DFT results

ordered Ti2PdSi0.5Ge1.5 in Amm2; r2SCAN+SOC; volume 15.5 Å³ per atom
CrF6MgRb in P312, (11-20) facet, 7.8 Å slab; HSE; surface energy 0.63 J/m²